Within DFT-HSE06, a molybdenum interstitial defect (Mo_i) in 3C-SiC (in the lowest form on its migration path) (remark: not checked against measurements) is found to have a lowest principal value of the elastic dipole tensor for q = +1, EF = E_VBM (positive = expansive) of 22.0 eV, a middle of the three eigenvalues of the elastic dipole P, charge state q = +1, Fermi level pinned at the VBM, P > 0 for expansion of 23.6 eV and a maximum principal elastic dipole, charge +1, EF − E_VBM = 0 (positive for expansion) of 30.8 eV.

Within RPBE, Ga diffusion along the symmetric tilt grain boundary of hcp Ru with boundary plane (11-21) and tilt axis [1-100] (remark: the same calculation in r2SCAN missed its lab check) is found to have an E_seg relative to the most stable bulk Ru site (negative = bound) of -0.57 eV.

Palladium on the tantalum site (PdTa) in cubic TaC was studied in DFT-r2SCAN (remark: not checked against measurements), where its trace of the relaxation volume tensor equals 1.6 Å3, its strain derivative of the formation energy under tensile biaxial strain in the (001) plane equals -55 meV/% and its ∂E_form/∂ε for [100] uniaxial loading with free lateral relaxation, tensile strain positive equals -23 meV/%.

Within DFT-HSE06, erbium on the yttrium site (ErY) in YAl3N4 [No. 8] (an ordered alloy, with the pure elements as reservoirs) (remark: a hybrid suits this metal reservoir poorly; the guest's 4f shell is frozen; not checked against measurements) is found to have a formation energy with the Fermi level at midgap of -0.04 eV, a most stable charge state with the Fermi level at midgap of 0.00 e, a defect formation energy at the valence band maximum (q = +1) of -0.48 eV and a defect formation energy at the valence band maximum (q = 0) of -0.04 eV.

Sr+Ge co-substituted AlN in the zinc blende structure (cation site fractions: Sr 12.5%, Ge 12.5%) (stress-free, one quasi-random Al36Sr6Ge6N48 cell) was studied in DFT (LDA) (remark: not checked against measurements), where its a equals 4.483 angstrom.

CHCHCHCHC on (131)-oriented C54 TiSi2 with a mixed Si/Ti terminating layer (crystal axes chosen so that a < b < c) was studied in RPBE//rev-vdW-DF2 (remark: the same calculation in rev-vdW-DF2 missed its lab check), where its formation energy w.r.t. CH4(g) + H2(g) equals 6.48 eV.

Within DFT-HSE06, the hydrogen–vacancy complex (H_i–Va_B) in c-BN (charge +1, spin 3/2, about C3v symmetry) (remark: a state with opposed spins is lower; not HSE06's ground state) is found to have a spin population summed over all B atoms of -0.04 electrons, a spin population summed over all H atoms of 0.08 electrons and a spin population summed over all N atoms of 2.95 electrons.

Nickel on the aluminum site (NiAl) in AlN (charge -2, spin 1/2, about Cs symmetry, nucleus: Al with 4 N at 1.88 to 1.89 Å, 5.06 Å from the atom with the most spin) was studied in PBEsol on HSE06 geometries, where its aluminum-27 nuclear quadrupole coupling eQV_zz/h equals -0.45 MHz and its site spin magnetisation (Voronoi-cell integration) equals 0.002 electrons.

Ir(EtCp)(chd) adsorbed on Ir(100) (chd: 1,3-cyclohexadiene) was studied in RPBE//rev-vdW-DF2 (remark: the same calculation in rev-vdW-DF2 missed its lab check; an adsorbed state has a lower form, perhaps behind a barrier), where its adsorption energy (negative values indicate binding) equals 0.07 eV and its formation energy, ΔE_form, using solid Ir, CH4 gas and H2 gas as references equals 15.94 eV.

Within r2SCAN ΔSCF on r2SCAN+rVV10 geometries, a C atom (in C6H14NSi; bonded to 3 H and C; one of 4 alike) of reacted SiH3(NiPr2) (split into C6H14NSi (on Pd) and 3 × H (on Pd)) on bare Pd(111) (coverage 0.95 per nm²) (remark: not checked against measurements; other products may be lower) is found to have an initial-state contribution to the C 1s core-level shift relative to C bonded to 3 H and C in gas-phase SiH3(NiPr2) (work function of the adsorbate-free surface added) of 1.04 eV.

The removal of one surface atom as AuF2(g) on F adsorbed on clean Au(100), coverage 8.9 nm⁻² (1.34 nm² cell) was studied in RPBE//r2SCAN+rVV10 (remark: not checked against measurements; a rebuilt layer, which a real surface needn't reach; an upper bound), where its minimum removal energy over the sites sampled, any ligands coming from the surface equals 1.08 eV.

Within TASK on r2SCAN geometries, GaAs:Ti (F-43m, N_Ti = 6.9×10²⁰ cm⁻³, 3.12% of Ga sites) (periodic array of neutral dopants, at the undoped r2SCAN lattice, site symmetry -42m, no spin-orbit coupling) (remark: not checked against measurements; another form is close in energy, and other methods may prefer it) is found to have a mean energy of the majority-spin Ti d level in the conduction band above the valence band edge of 2.04 eV, an onset of the majority-spin Ti d-derived states in the conduction band above the VBM of 1.66 eV, an upper band edge of the majority-channel Ti d states in the conduction band relative to the VBM of 2.32 eV, an occupation of the majority-spin Ti d level in the conduction band of 0.0 % and a Ti weight of the majority-spin Ti d level in the conduction band of 63 %.

Within harmonic transition-state theory on rev-vdW-DF2, dissociation of adsorbed SiH3CH3 into adsorbed CH3 and SiH3 on the Si-terminated (112) surface of tetragonal WSi2 carrying 14.5 Si adatoms per nm² (1.24 nm² cell) (remark: this method missed its lab check on clean surfaces' barriers; the surface itself rearranges; the layer rearranges into a lower form than its reference; the search may have missed a lower arrangement of the layer) is found to have a log₁₀ of the surface reaction probability per collision from the gas phase at 300 °C of -14.2.

Within TASK on r2SCAN geometries, GaSb:Si (F-43m, N_Si = 2.7×10²⁰ cm⁻³, 1.56% of Ga sites) (periodic array of neutral dopants, at the undoped r2SCAN+rVV10 lattice, no spin-orbit coupling) (remark: not checked against measurements) is found to have an electron–dopant scattering potential (rms matrix element × cell volume) for states 0.89 Å⁻¹ apart and 0.18 eV from the band edge of 140 eV Å³.

NF3 adsorbed at the hydroxylated (111) facet of bixbyite-structured In2O3 bearing 3.4 bridging OH groups per nm² (coverage 0.56 per nm², intact) was studied in rev-vdW-DF2//r2SCAN+rVV10 (remark: not checked against measurements; at best metastable, as a reacted form is lower in r2SCAN+rVV10), where its E_ads (negative for stable adsorption) equals -0.24 eV.

Within ωB97M-V//ωB97X-D3(BJ), the gas-phase process Cr(CO)5(N2)⁻ → Cr(CO)4(N2)⁻ + CO (parent anion made up of loosely bound fragments) (remark: not checked against measurements; the double hybrid and the other functionals disagree) is found to have an energy of dissociation at 0 K of 1.03 eV.

an interfacial N dangling bond backed by three Ga, with Cl added, in Si3N4 on the polar faces of Al0.25Ga0.75N (1.0 Å into the Al0.25Ga0.75N from interface 2, the N face, (000-1), of Al0.25Ga0.75N against Si3N4) was studied in TASK (remark: one site in one model; a lower structure may be missing; the passivant also bonds to other atoms; the same calculation in HSE06 missed its lab check), where its E(+2/+1) − EV, with EV of Al0.25Ga0.75N equals 0.39 eV and its E(+1/0) − EV, with EV of Al0.25Ga0.75N equals 0.80 eV.

Within rev-vdW-DF2//r2SCAN+rVV10, the etch reaction NiF2(s) + HBr(g) → NiFBr(g) + HF(g) of bulk solid NiF2 [P42/mnm] (remark: only r2SCAN+rVV10 has a lab check's verdict) is found to have an overall ΔE per removed atom of 1.75 eV.

In/Cl co-substituted TiO2 (α-PbO2 type, 16 f.u., 1 In replacing Ti and 1 Cl replacing O) (lowest arrangement found, stress-free, space group P1) was studied in r2SCAN+rVV10 (remark: not checked against measurements; the α-PbO2-type cell's phonons weren't tested), where its shortest cell length equals 4.598 angstrom, its median cell edge length equals 4.941 angstrom, its largest lattice constant equals 5.577 angstrom, its formula unit volume Vfu equals 31.66 Å3 and its largest deviation of an atom from its ideal position equals 0.40 angstrom.

Within r2SCAN+rVV10//rev-vdW-DF2, solid Zr(C17H29)(C7H7) (C17H29 has SMILES CC(C)(C)c1cc(C(C)(C)C)[c-](C(C)(C)C)c1, C7H7 has SMILES C1=CC=C[CH-]C=C1) (molecular crystal, space group P21/c, 4 formula units per primitive cell) (remark: the same calculation in rev-vdW-DF2 missed its lab check on differences between like compounds) is found to have a vibrationless sublimation energy Δ_subE at 0 K of 138.8 kJ mol⁻¹ and an estimated sublimation enthalpy ΔH_sub at 298 K (static ΔE_sub − 2RT) of 133.8 kJ mol⁻¹.

Within DFT-HSE06, Ni on Mg's site in MgO [Fm-3m] (charge 0, spin 1, about Oh symmetry, nucleus: O with 5 Mg at 2.10 Å and 1 Ni at 2.11 Å, 2.11 Å from the atom with the most spin, mean of 6 alike) is found to have a ¹⁷O isotropic hyperfine coupling constant of -17.7 MHz, a uniaxial hyperfine constant b of the oxygen-17 nucleus (A∥ = a + 2b) of -4.83 MHz, a nuclear quadrupole coupling constant of ¹⁷O of -1.61 MHz, a quadrupolar asymmetry parameter ηQ of 0.00, a site spin magnetisation (Voronoi-cell integration) of 0.043 electrons and a s-projected spin magnetization within the atom's PAW sphere of 0.004 electrons.

fluorine substituting for oxygen in amorphous indium gallium zinc oxide (In:Ga:Zn = 2:3:1) (at an O site originally bonded to Ga at 1.86 Å, Zn at 2.05 Å, In at 2.10 Å, In at 2.30 Å) was studied in HSE06 (relaxed in HSE06) (remark: a learned potential made the glass; not checked against measurements; one site in one model), where its Fermi level, counted upwards from the conduction band minimum, at which the ion takes two electrons and parts into a neutral O vacancy and a distant ion (charge +1) equals 0.46 eV.

Within PBEsol ΔSCF on r2SCAN geometries, an O atom (bonded to 2 Hf at 2.02 to 2.15 Å and 1 Zr at 2.03 Å; 3.1 Å from the defect's centre; 4.2 Å into the orthorhombic Hf0.5Zr0.5O2 from the electrode's outer plane that the polarization points away from) at Si on Zr's site (3.2 Å into the orthorhombic Hf0.5Zr0.5O2 from the electrode's outer plane that the polarization points away from) in a stack of TiN(111)/orthorhombic Hf0.5Zr0.5O2/TiN(111) stack with 5.6 additional O atoms per nm² (remark: atoms' shifts narrowly missed their lab check; one small model of the interface; the oxide has a head-to-head domain wall; the oxide's binding energies are probably too high) is found to have an O 1s BE (vs. EF, calibrated to one measured line) of 531.17 eV.

Within PBE0-D3(BJ)/SMD//B3LYP-D4, the cleavage by aqueous HF of the Hf–N bond in a Hf(OH)3-NH2 cluster modeling the oxidized surface of hafnium nitride (3 further explicit waters, etchant at 1 mol/L, a path on which the metal first binds the new group) (remark: this method missed its lab check; includes the metal's uptake of water; the metal may hold too few waters) is found to have a Gibbs free energy of association of the separated reactants into the reactant complex at 25 °C of -114.9 kJ mol⁻¹, a relative Gibbs energy of TS1 (Hf-F formation, 25 °C, separated reactants taken as zero) of -70.4 kJ mol⁻¹, a relative Gibbs energy ΔG of the intermediate (bond uncleaved, incoming non-water group bound to the metal, 25 °C, separated reactants as zero) of -150.7 kJ mol⁻¹, a G_rel(TS2) at 25 °C (Hf–N bond rupture, isolated reactants = 0) of -92.9 kJ mol⁻¹ and a ΔG of the product complex vs. separated reactants (25 °C) of -142.9 kJ mol⁻¹.

Within DFT-r2SCAN, an In atom (bonded to 6 O; 2.56 Å from the defect) at interstitial H (charge -1; as a hydroxyl; nearest metals Ga at 2.3 Å, In at 2.3 Å, In at 2.6 Å, In at 2.9 Å and Ga at 2.9 Å) in amorphous InGaZnO_x (In/Ga/Zn molar ratio 3/2/1) (remark: not checked against measurements; a learned potential made the glass; it may ionize in a larger cell; metals trap two of the electrons, and in HSE06 such forms are almost never as stable as charge +1; without the cell's charged background, about 0.2 eV higher per unit of positive charge; with the core hole its sign may differ) is found to have an initial-state In 1s core-level binding energy shift relative to the In average in the defect-free film of -0.41 eV and an initial-state In 1s core-level binding energy shift relative to the same atom in the defect-free structure of -0.36 eV.

Within BEEF-vdW on rev-vdW-DF2 geometries, an ordered monolayer of the thiol C6H5F9S (R-SH → RS* + H*, R = 1H,1H,2H,2H-perfluorohexyl, H* on a surface anion) on clean rutile TiO2(110) (2.09 molecules per nm², 2 per cell) (remark: not checked against measurements; sensitive to the slab's thickness) is found to have a ΔE_rxn per molecule (vs uncoated surface + gas, negative if favourable) of -1.01 eV.

a SnSSe monolayer on a GaSe monolayer in AbbA BcA stacking, with SnSSe ordered S-Sn-Se from the bottom (sites lettered from the bottom, anions in capitals, strained to a common lattice) was studied in rev-vdW-DF2 (remark: not checked against measurements), where its valence band edge Ev relative to the vacuum above the top surface equals -5.759 eV and its conduction band edge Ec relative to the vacuum level on the upper side equals -5.331 eV.

Within DFT-PBEsol, the band of the symmetric C-H stretch of CH3 bonded to Si (one mode per cell) at the reacting site after the step SiH3CH3(g) → SiH2CH3* + H* (at the two atoms of one dimer (bare Si and bare Si)) on clean Si0.5Ge0.5(001)-2×1 (2.5 nm² cell) (remark: the product may have lower forms) is found to have a ν̃_harm of 2953 cm-1.

A Zn atom (bonded to 4 O; 2.57 Å from the defect) at interstitial H (charge +1; as a hydroxyl; nearest metals Zn at 2.4 Å, Zn at 2.6 Å, Zn at 2.6 Å, Zn at 2.8 Å and Zn at 2.9 Å) in amorphous In-Zn-O with In:Zn = 1:5 was studied in HSE06 on r2SCAN geometries (remark: such values missed their lab check; a learned potential made the glass; includes a lasting rearrangement of the glass), where its ⁶⁷Zn quadrupolar coupling constant C_Q equals -8.8 MHz.

Within PBEsol on r2SCAN+rVV10 geometries, a free-standing α-Al2O3(0001) slab (corundum, R-3c) with 7 cation layers (indexed on a 4.8 × 4.8 × 13.0 Å cell, 2×2 cell, bare, doped with 1 In for Al per 78 Å² cell, dopants in the middle layers) (remark: not checked against measurements) is found to have a solution energy (taking up bixbyite In2O3 and giving off corundum) of 1.438 eV per In and a size of the change in the vacuum-level discontinuity caused by doping of 0.19 eV.

A vacant zinc site (VZn) in cubic ZnS (charge -2, atom: Zn with 4 S at 2.26 to 2.37 Å, 3.7 Å from the defect) was studied in r2SCAN ΔSCF (remark: such values missed their lab check, which had only other elements), where its Zn 2p core-level shift relative to the perfect crystal equals -0.92 eV, its Zn 2p initial-state CLS vs. defect-free bulk equals -0.92 eV and its final-state relaxation contribution to the Zn 2p BE shift from the perfect-lattice value equals 0.00 eV.

The nitrogen–fluorine complex (NO–FO) in monoclinic ZrO2 [No. 14] (charge +1, spin 1/2, on the O site with 3 Zr at a mean 2.09 Å and the O site with 3 Zr at a mean 2.09 Å, about C1 symmetry, nucleus: Zr with 6 O at 2.06 to 2.30 Å and 1 N at 2.15 Å, 2.15 Å from the atom with the most spin) was studied in DD-PBE0 on HSE06 geometries (remark: this charge is never the stable one; the isotropic part is numerically unsure by about 3 MHz; the isotropic part lacks core polarization), where its isotropic component of the ⁹¹Zr hyperfine tensor equals 13.2 MHz.